DFT results

At the HSE06 hybrid DFT level, interstitial Ga near the interface of amorphous Al2O3 on amorphous InGaZn4O7 (4.6 Å into the amorphous Al2O3 from interface 2, bonded to 4 O at charge +3, bonded to 1 O at charge +1, Fermi level at the VBM of amorphous InGaZn4O7, against α-Ga) (remark: one site in one model; includes a wider rearrangement of the stack; the defect moves or rebonds away from this site; not converged with the cell's size; its depth differs with its charge; a hybrid's energy for a metal is a doubtful reference; not checked against measurements) shows a formation energy (charge +3) of -8.73 eV.
According to rev-vdW-DF2, CoCl adsorbed on (100)-oriented, Co/Si-terminated CoSi after prior adsorption of 8.5 Cl atoms per nm² (slab cell with a surface area of 1.17 nm²) (remark: this method missed its lab check on clean surfaces; the surface itself rearranges; the layer rearranges into a higher form than its reference, and a lower one may exist; an adsorbed state may be short-lived) has a formation energy (against Co(s), HCl(g) and H2(g)) of 0.86 eV and a change in adsorption energy from the clean surface (positive if weaker) of 1.69 eV.
According to HSE06 hybrid DFT, the O$_2$ interstitial in amorphous In-Ga oxide with a cation ratio of In:Ga = 1:5 (at a void-edge site hosting molecular O$_2$ (S = 1) at q = 0, neither O coordinated to a metal, E$_F$ = E$_C$, O$_2$ gas reference) (remark: a learned potential made the glass; not checked against measurements, and a related check on crystals missed; without dispersion; one site in one model) has a formation energy (charge 0) of 0.69 eV, a formation energy (charge -1) of 0.20 eV and a formation energy (charge -2) of -0.74 eV.
According to HSE06 hybrid DFT, interstitial H near the interface of pseudomorphic In0.5Ga0.5As on InP(001) (3.4 Å into the InP from interface 1, bonded to 1 P at charge +1, bonded to 1 In at charge -1, Fermi level at the VBM of In0.5Ga0.5As, against H2 molecules) (remark: one site in one model; not checked against measurements) has a formation energy (charge 0) of 1.72 eV.
According to HSE06 hybrid DFT, an O vacancy in amorphous In-Sn oxide (In:Sn = 1:1) (mean over sites, Fermi level at the conduction band minimum, against ½O2) (remark: a learned potential made the glass; not checked against measurements; some of its traps are shallow in r2SCAN, and may ionise in a larger cell) has a formation energy (charge 0) of 2.98 eV.
At the r2SCAN meta-GGA level, extra O atom at an interstitial site near the amorphous Al$_2$O$_3$/amorphous InGaZnO$_4$ interface (within amorphous Al$_2$O$_3$, 5.0 Å off interface 2, attached to 1 O in charge state q = +2, to 3 Al in charge state q = -2, electron chemical potential at the VBM of a-InGaZnO$_4$, O$_2$ molecules as reference) (remark: one site in one model; not converged with the cell's size; its depth differs with its charge; not checked against measurements) shows a formation energy (charge -1) of 1.90 eV.
According to optB88-vdW//rev-vdW-DF2, atomic H adsorbed on Al-terminated θ-CuAl2(001) precovered with 16.4 H per nm² (slab cell with a surface area of 1.83 nm²) (remark: the same calculation in rev-vdW-DF2 missed its lab check on clean surfaces; the surface itself rearranges; may include a further rebuilding of the surface) has a formation energy (against H2(g)) of -0.12 eV.
According to HISS, oxygen vacancy near the a-La$_2$O$_3$/a-HfO$_2$ interface (4.9 Å from interface 1 on the amorphous La$_2$O$_3$ side, bonded to 4 La atoms, E$_F$ at the valence-band top of amorphous La$_2$O$_3$, relative to molecular O$_2$) (remark: one site in one model; the defect moves or rebonds away from this site; not converged with the cell's size; a lower structure may be missing; not checked against measurements) has a formation energy (charge +2) of -2.53 eV.
According to RPBE//rev-vdW-DF2, NH$_2$ adsorbate on Ir(111) predosed with 1.9 hfac per square nanometre (1.61 nm² cell, hfac: hexafluoroacetylacetonate) (remark: the same calculation in rev-vdW-DF2 missed its lab check on clean surfaces; the layer rearranges into a higher form than its reference, and a lower one may exist) has a formation energy (against NH3(g) and H2(g)) of 0.41 eV.
According to RPBE//rev-vdW-DF2, SiH3SiHSiH3 adsorbed on Si-terminated CoSi2(111) precovered with 1.8 PF3 per nm² (1.12 nm² cell) (remark: the same calculation in rev-vdW-DF2 missed its lab check on clean surfaces; an adsorbed state may be short-lived) has a formation energy (against SiH4(g) and H2(g)) of 0.02 eV.
At the RPBE//rev-vdW-DF2 level, the cyclic fragment cyclo[C(CH$_3$)CH$_2$CH$_2$CH$_2$CH$_2$] adsorbed at the Sc/Si-terminated (010) facet of ScSi, with c < a < b (remark: the same calculation in rev-vdW-DF2 missed its lab check) shows a formation energy (against CH4(g) and H2(g)) of 5.70 eV.
At the rev-vdW-DF2 level, SiHCl2 adsorbed on Si-terminated Mo3Si(110) precovered with 3.7 N(CH3)2 per nm² (1.35 nm² cell) (remark: this method missed its lab check on clean surfaces; the search may have missed a lower arrangement of the layer) shows a formation energy (against HCl(g), SiH4(g) and H2(g)) of -2.54 eV and a change in adsorption energy from the clean surface (positive if weaker) of 0.32 eV.
At the rev-vdW-DF2 level, CHCCHCHC on Al-terminated Ni$_2$Al$_3$(10$\bar{1}$1) (remark: this method missed its lab check) shows a formation energy (against CH4(g) and H2(g)) of 5.26 eV.
At the optB88-vdW//rev-vdW-DF2 level, atomic O adsorbed on Ru(0001) precovered with 5.9 Cl per nm² (1.02 nm² cell) (remark: the same calculation in rev-vdW-DF2 missed its lab check on clean surfaces) shows a formation energy (against H2O(g) and H2(g)) of -0.23 eV and a change in adsorption energy from the clean surface (positive if weaker) of 0.46 eV.
According to HSE06 hybrid DFT, interstitial O near the Al$_2$O$_3$/GaN(0001) interface (2.2 Å into the GaN from interface 1, the Ga face, (0001), of GaN against Al2O3, bonded to 4 Ga at charge +2, bonded to 3 Ga at charge -2, Fermi level at the VBM of GaN, against O2 molecules) (remark: one site in one model; not converged with the cell's size; not checked against measurements) has a formation energy (charge -2) of 6.63 eV.
According to rev-vdW-DF2, Al-terminated NiAl(100) with an adsorbed N atom (remark: this method missed its lab check) has a formation energy (against NH3(g) and H2(g)) of -0.67 eV.